DFT results

crystal  system  method  remark  log10 of the uptake rate on Ru(0001) over that on chlorinated cristobalite (150 °C)  log10 of the uptake rate on Ru(0001) over that on chlorinated cristobalite (250 °C)  log10 of the uptake rate on Ru(0001) over that on chlorinated cristobalite (350 °C)
bare Ru(0001) versus α-cristobalite SiO2(101) with 4.9 Cl per nm²  initial uptake of tricarbonyl(trimethylenemethane)ruthenium after the inhibitor aniline (100 Pa; a layer with a one-molecule gap in each cell wherever it stays), precursor partial pressure 10 Pa  transition-state theory on optB88-vdW//r2SCAN+rVV10 (no better than guessing on published processes)  r2SCAN+rVV10 missed its lab check on sticking probabilities; first steps on ideal surfaces, not a film's selectivity; this approach missed its lab check on selectivity; uptake on Ru(0001) may be too high  17.6  14.8  12.9